Computed values

With rev-vdW-DF2, we obtain for I2 on Si-terminated MnP-type RhSi(011), axes b < a < c (remark: some starts fell apart, so it may be short-lived) a change in zero-point vibrational energy (ZPVE) upon adsorption of 0.01 eV, a q_Bader(ads) of -0.40 e, a ΔΦ_ads at an area of 1.58 nm² per adsorbate of 0.68 eV and a highest adsorbate normal-mode frequency (harmonic approximation) of 123 cm-1.

Calculations on interstitial N at the coincidence interface of Al3Sc(111) with N-terminated TiN(111) (one solute atom per 0.87 nm², with TiN strained -3.4% and -3.4% to fit a 1:4 surface-cell match at 0° rotation) with r²SCAN (remark: this method missed its lab check; an idealized interface, with no sites tried inside the TiN; the conductor would break within itself first) yield a solute-induced change in the work of separation per solute atom in the Rice-Wang model, solute on the TiN side after fracture (negative = embrittling) of 1.12 eV and a change in Griffith work of interfacial separation due to the solute, per unit area, solute on the TiN free surface after cleavage of 0.21 J/m^2.

Calculations on one impact of a neutral 25 eV H atom on amorphous SiO2 surface with a free OH density of 1.4 nm⁻² (incident along the normal, aimed at a point 0.1 Å from the highest Si atom, on a line that passes 1.28 Å from O at the top and 1.96 Å from H 0.1 Å above the top, slab at 0 K) with r²SCAN molecular dynamics (remark: not checked against measurements; the pseudopotentials make the closest collision's repulsion too low; one trajectory, not a mean; a learned potential made the glass) yield a final translational energy E_f of scattered H of 22.03 eV, an E_f/Ei of the scattered H of 88.1 %, a polar exit angle θf of scattered H, measured from the normal of 19 ° and an angle between the incident and final velocities of the scattered H of 161 °.

With r²SCAN+rVV10, we obtain for the band of the antisymmetric Hf-O stretch of O bonded to three Hf (mixed with the skeletal bend at Hf bonded to Br and six O; one mode per cell) at the reacting site after the step O-H* + HfBr4 → O-HfBr3* + HBr on hydroxylated monoclinic HfO2(-111), with 2.3 terminal OH and 2.3 bridging OH per nm² (1.3 nm² cell) (remark: such values missed their lab check in r2SCAN+rVV10; the product may have lower forms) a harm. freq. of 666 cm-1 and a harmonic band position after H → D exchange of 678 cm-1.

Calculations on [Ag(C3H2O4)(H2O)]⁻(aq) (T-shaped, singlet, ligand bound by 2 carboxyl O; ligand, in any protonation state: malonate) with ωB97M-V/SMD//B3LYP-D4 with 12 explicit outer waters yield an intrinsic atomic orbital charge summed over the explicit outer waters of -0.36 e.

Calculations on TiOsGe (space group Ima2) (geometry optimized at the r²SCAN level, axis convention c < a < b) with r²SCAN yield an areal ballistic conductance for transport normal to the (111) plane of 0.166 ×10¹⁵ S/m².

With ωB97M-V//ωB97X-D3(BJ), we obtain for the gas-phase fragmentation of CoFCl⁺ to Cl⁺ and neutral CoF (remark: not checked against measurements; a ground state's spin is unsure; spin-contaminated) a reaction energy for dissociation at 0 K of 6.34 eV.

With r²SCAN-D4//ωB97X-D3(BJ), we obtain for the gas-phase dissociative electron attachment e⁻ + SnCl3(OtBu) → SnCl2(OtBu) + Cl⁻ (remark: not checked against measurements) a thermodynamic threshold energy at 0 K of -0.07 eV.

With transition-state theory on rev-vdW-DF2//r²SCAN+rVV10, we obtain for the reaction [C6H5O]* + MoO2Cl2 → Cl* + [C6H5O]MoO2Cl at a full inhibitor layer of phenol (bound by phenol + OH* → C6H5O* + H2O; 3.6 per nm²), less one molecule per cell, on amorphous Al2O3 surface with an OH density of 7.2 nm⁻² (10 Pa gas pressure, 1.11 nm² cell) (remark: not checked against measurements; from a constrained structure, not a true saddle; one patch of a glass that a learned potential made; the slab has a lower form; the top may be a constrained point on the way into the layer; with estimated vibrations) a log10 of the rate constant from the adsorbed state in s⁻¹ at 400 °C of 4.6.

Calculations on an In atom (bonded to 5 O; 3.39 Å from the defect) at an O vacancy holding one H (charge +1; as H on metal; the missing O was bonded to 2 In and 2 Ga; nearest metals In at 2.2 Å, Ga at 2.4 Å, Ga at 2.4 Å, In at 2.8 Å and Ga at 3.4 Å) in amorphous In-Ga oxide (In:Ga = 1:1) with LAK on r²SCAN geometries (remark: such values missed their lab check, which had only other elements; a learned potential made the glass) yield a ¹¹⁵In quadrupole coupling C_Q (eQV_zz/h) of -170 MHz.

Calculations on one additional O atom incorporated in an amorphous Ta50Si20N30 matrix (one cell, most stable site, distances to neighboring Ta atoms 2.04, 2.12, 2.13 and 2.16 Å, without ZPE correction) with PBEsol on rescaled r²SCAN geometries (remark: not checked against measurements; a learned potential made the glass) yield an incorporation energy per atom at the most stable site (triplet O2 gas reference) of -3.37 eV.

Calculations on the gas-phase dissociation As(NMe2) → As + NMe2 with CCSD(T)//ωB97X-D3(BJ) (remark: not checked against measurements; a ground state's spin is unsure) yield a BDE at 0 K of 2.10 eV.

With r²SCAN+rVV10, we obtain for the reaction Ti-O + H2O → Ti-OH + H-O of one molecule with one Ti-O bond in a-TiSi2O6 (for cleavage of one typical Ti–O bond of length 1.79 Å, Ti center bound to 4 O, departing O bound to 1 Si and 1 Ti, Ti–O–Si angle 165°) (remark: a learned potential made the glass; other bonds change too; the attacked bond doesn't fully break; counted from a lower form of the glass) a zero-point energy correction to the transition-state energy relative to the free gas and the empty glass of 0.07 eV and a zero-point energy correction to the reaction energy (relative to the free gas and the empty glass) of 0.09 eV.

With ωB97M-V/SMD//B3LYP-D4, we obtain for the fourth transition state in the aqueous cleavage of the Si-N bond of Si(NH2)2F-NHSiH3 (a cluster model of silicon nitride) by H2SO4 (3 further explicit waters, etchant at 1 mol/L, its parts already together, associative path; at this point: Si-O forms) a Wiberg bond index of the Si–N bond to the leaving group of 0.69, an intrinsic atomic orbital (IAO) charge on the Si center of 1.80 e, a net atomic charge of the leaving N from IAO population analysis of -1.18 e and a forming-bond Si–O Wiberg index of 0.24.

With HSE06 ΔSCF on r²SCAN+rVV10 geometries, we obtain for a Zr atom (in C6H18N3O3Zr; bonded to 3 N, and to 2 O of the surface) of the adsorbed product of the step O-Zr(NMe2)3* + O3 → O-Zr(NMe2)2(NMeCH2-OOOH)* (earlier: Zr(NMe2)4 binds at O-H and loses NMe2 as HNMe2) on hydroxylated monoclinic ZrO2(-111), with 4.5 bridging OH per nm² (coverage 0.75 per nm²) (remark: not checked against measurements; the product may have lower forms; less sure for a transition metal in a compound) a core-level Zr 3d5/2 binding-energy shift (relative to Zr bonded to 4 N in gaseous Zr(NMe2)4) of 0.19 eV.

Calculations on an isolated pair of neutral N and W atoms (lowest electronic state found, spin-unrestricted) with scalar-relativistic r²SCAN yield a Nα − Nβ at R = 1.1 Å of 3, a Nα − Nβ at R = 1.2 Å of 3, a Nα − Nβ at R = 1.3 Å of 3, a Nα − Nβ at R = 1.4 Å of 3 and a Nα − Nβ at R = 1.5 Å of 3.

Calculations on near-interface Zn_Hf in an a-HfO2/a-In3GaZn2O8 stack (z = 5.8 Å into a-HfO2 (z = 0 at interface 2), bonding neighbors: 6 O) with HSE06 (remark: one site in one model) yield a M_tot (spin) for charge state 0 of 0.00 μ_B, a length of the shortest bond formed by the Zn atom, with O, charge state 0 of 1.947 Å and an IAO charge on the zinc atom (q = 0) of 1.53 e.

Calculations on an O atom (bonded to 3 In; 2.72 Å from the defect) at an O vacancy (charge +2; the missing O was bonded to 4 In; nearest metals In at 2.5 Å, In at 2.6 Å, In at 2.6 Å, In at 2.8 Å and In at 3.3 Å) in amorphous In2O3 with r²SCAN (remark: not checked against measurements; a learned potential made the glass; without the cell's charged background, about 0.2 eV higher per unit of positive charge; with the core hole its sign may differ) yield a ΔEB(O 1s, initial state) with respect to the pristine-film O average of 0.26 eV and a change in the atom's initial-state O 1s binding energy on introducing the defect of 0.37 eV.

With r²SCAN+rVV10, we obtain for SiH4 adsorbed on hydroxylated anatase TiO2(001), with 4.7 terminal OH per nm² (coverage 0.78 per nm², intact) (remark: the real surface's reconstruction is left out) a total Bader charge summed over the adsorbate atoms, net of nuclear charge of 0.02 e and an adsorption-induced change in vacuum level, ΔE_vac of -0.02 eV.

With ωB97X-D3(BJ), we obtain for the product complex of the gas-phase ligand exchange SiH(N(CH3)2)3 + AlH3 → SiH2(N(CH3)2)2 + AlH2(N(CH3)2) (S = 0) an aluminum–nitrogen distance for the bond that the reaction forms of 1.89 Å and a Mayer bond index of the Al-N bond that the reaction creates of 0.74.

With ωB97M-V//ωB97X-D3(BJ), we obtain for gaseous Ca(allyl)2 (name: bis(allyl)calcium) a Ca 4s character of the excess-electron orbital in the relaxed anion of 59 %, a share of the attached electron's orbital in the relaxed anion not accounted for by the isolated atoms' occupied shells of 35 % and a r_rms of the extra electron's orbital in the relaxed anion of 3.4 Å.

With HSE06 on r²SCAN geometries, we obtain for a Ga atom (bonded to 4 O; 3.37 Å from the defect) at interstitial H (charge -1; as H on metal; nearest metals Ga at 1.6 Å, Zn at 1.7 Å, In at 3.3 Å, Ga at 3.4 Å and In at 3.4 Å) in amorphous InGaZnO4 of low density (5.24 g/cm³) (remark: such values missed their lab check; a learned potential made the glass; usually not the lowest form at this charge) a quadrupole interaction constant C_Q of the ⁷¹Ga nucleus of -13.7 MHz.

Calculations on the gas-phase dissociative ionization e⁻ + Ir(allyl)2 → Ir(allyl)⁺ + allyl + 2 e⁻ with B2GP-PLYP-D3(BJ)//ωB97X-D3(BJ) (remark: not checked against measurements) yield a thermodynamic threshold energy at 0 K of 10.69 eV.

Calculations on the dissociation of adsorbed CHCCHC into adsorbed CCHCC and H on Ru(10-15) with r²SCAN+rVV10//rev-vdW-DF2 (remark: the same calculation in rev-vdW-DF2 missed its lab check) yield a forward activation barrier from the adsorbed reactant of 0.74 eV.

Calculations on the fragmentation Ta(NH3)F3(a) → TaF3(a) + NH3(a) on (10-11)-oriented ε-TaN with nitrogen termination with harmonic transition-state theory on rev-vdW-DF2 (remark: this method missed its lab check on barriers) yield a log10 of the forward rate coefficient in s⁻¹ at 200 °C of 9.3, a log10 of the forward rate coefficient in s⁻¹ at 300 °C of 10.0, a log10 of the forward rate coefficient in s⁻¹ at 400 °C of 10.4 and a log10 of the reverse reaction rate per site in s⁻¹ at unit coverages and 300 °C of 3.8.

Calculations on an O atom (neighbours Ga at 1.80 Å (which has 4 O), Ga at 1.82 Å (4 O), Ga at 2.34 Å (4 O); 3.01 Å from the defect) at an O vacancy (charge 0; the missing O was bonded to 3 Ga; nearest metals Ga at 1.1 Å, Ga at 1.7 Å, Ga at 2.6 Å, Ga at 3.1 Å and Ga at 3.5 Å) in amorphous Ga2O3 with r²SCAN with half a core hole (remark: such values missed their lab check; a learned potential made the glass) yield an O K-edge XAS onset shift vs. the same atom in the defect-free structure of -0.86 eV and a shift of the intensity-weighted mean energy of the O K-edge absorption vs. the same atom with the defect absent of -0.43 eV.

Calculations on the reaction B-O + NH3 → B-NH2 + H-O of one molecule with one B-O bond in borosilicate glass (BSG) with 4 B atoms per 15 Si atoms (Si30B8O72 cell) (lowest identified by screening such bonds) with PBE0-D3(BJ) on r²SCAN+rVV10 geometries (remark: the same calculation in r2SCAN+rVV10 missed its lab check on reaction energies; the glass is a bond-switching model) yield a ΔrE relative to the infinitely separated molecule and glass, negative if exoergic of -0.66 eV.

With r²SCAN+rVV10 on r²SCAN geometries, we obtain for one impact of a neutral 5 eV Ar atom on graphite(0001) (incident at 60° from the normal, on a line that passes 1.79 Å from C at the top and 1.37 Å from C at the top, slab at 0 K, at the moment of the greatest force on the projectile) (remark: not checked against measurements; one trajectory, not a mean) a relative potential energy (reference: substrate at rest, projectile far from the surface) of 0.91 eV.

Calculations on flake-C10 adsorbed on Mo(321) (flake-C10: two fused rings of six bare carbon atoms) with rev-vdW-DF2 (remark: this method missed its lab check) yield a formation energy ΔEf with respect to gaseous CH4 and H2 of 12.95 eV.

With RPBE//rev-vdW-DF2, we obtain for MoF(ads) + H(ads) → Mo(ads) + HF(ads) on Si-terminated tetragonal MoSi2(112) (remark: this method puts whole depositions too far uphill) an energy change of the surface reaction, each species adsorbed on its own of 2.02 eV.

With HSE06 ΔSCF on r²SCAN+rVV10 geometries, we obtain for a Si atom (in C3H9Si; bonded to 3 C, and to Si of the surface) of the adsorbed product of the step Si-H* + SiMe3(NMe2) → Si-SiMe3* + HNMe2 on 4H-SiC(0001), with one H on each top Si atom (coverage 1.02 per nm²) (remark: not checked against measurements; the product may have lower forms) a Si 2p3/2 core-level shift relative to Si bonded to N and 3 C in gas-phase SiMe3(NMe2) of -0.98 eV.

With transition-state theory on r²SCAN+rVV10, we obtain for the reaction SiH2Cl2(g) → SiHCl2* + H* (dissociative adsorption) at the two atoms of one dimer (bare Ge and bare Ge) on clean Ge0.875Sn0.125(001)-(2×1) with ain-plane = a_Ge (ε = −1.9%) (2.56 nm² supercell) (remark: this method missed its lab check on barriers; one random arrangement of the alloy) a log10 of the number of barrier crossings per second per free site from the gas at 1 Torr, 300 °C of 0.2, a log10 of the number of barrier crossings per second per free site from the gas at 1 Torr, 400 °C of 0.3, a log10 of the number of barrier crossings per second per free site from the gas at 1 Torr, 500 °C of 0.5, a log k (base 10, s⁻¹) referenced to the adsorbed state, T = 300 °C of 7.9, a log k (base 10, s⁻¹) referenced to the adsorbed state, T = 400 °C of 8.4 and a log k (base 10, s⁻¹) referenced to the adsorbed state, T = 500 °C of 8.9.